compound; symmetry; method; DOS within ~0.4 eV of E_F [states/eV per atom]
Mg2Pd5Al; Pbam; HSE06 hybrid DFT; 0.178